1. wurtzite AlN [P63mc], Hf on Al's site next to Sc on Al's site, charge -1, spin 1, about Cs symmetry, nucleus: N with 3 Al at 1.86 to 1.87 Å, 1 Sc at 2.13 Å and 1 Hf at 2.79 Å, 2.79 Å from the atom with the most spin: DD-PBE0 on HSE06 geometries isotropic ¹⁴N hyperfine coupling a 1.46 MHz, axial ¹⁴N hyperfine coupling b (A∥ = a + 2b) -0.62 MHz, quadrupole coupling eQVzz/h of ¹⁴N -1.19 MHz, net spin on the atom (in its Voronoi cell) 0.074 electrons
2. β-silicon nitride, C–Ge complex (C_Si–Ge_Si), charge +1, spin 1/2, about C1 symmetry, nucleus: N with 2 Si at 1.73 to 1.74 Å and 1 Ge at 1.82 Å, 2.74 Å from the atom with the most spin: HSE isotropic ¹⁴N hyperfine coupling a 8.48 MHz, axial ¹⁴N hyperfine coupling b (A∥ = a + 2b) 4.66 MHz, quadrupole coupling eQVzz/h of ¹⁴N -2.28 MHz, field-gradient asymmetry η 0.72, net spin on the atom (in its Voronoi cell) 0.080 electrons, net s spin on the atom (in its PAW sphere) 0.004 electrons
3. hexagonal gallium(III) nitride, Cd–Li complex (Cd_Ga–Li_i), charge +1, spin 1/2, about Cs symmetry, nucleus: N with 3 Ga at 1.94 to 1.95 Å and 1 Cd at 2.19 Å, with the most spin: DD-PBE0 on HSE06 geometries isotropic ¹⁴N hyperfine coupling a 14.0 MHz, axial ¹⁴N hyperfine coupling b (A∥ = a + 2b) 19.6 MHz, quadrupole coupling eQVzz/h of ¹⁴N 2.60 MHz, net spin on the atom (in its Voronoi cell) 0.400 electrons
4. hexagonal boron nitride, Be–Be complex (Be_B–Be_B), at the measured lattice, charge 0, spin 1, about C1 symmetry, nucleus: N with 2 B at 1.46 to 1.47 Å and 1 Be at 1.65 Å, 2.71 Å from the atom with the most spin: DD-PBE0 on HSE06 geometries isotropic ¹⁴N hyperfine coupling a 10.5 MHz, axial ¹⁴N hyperfine coupling b (A∥ = a + 2b) 15.2 MHz, quadrupole coupling eQVzz/h of ¹⁴N 4.60 MHz, net spin on the atom (in its Voronoi cell) 0.609 electrons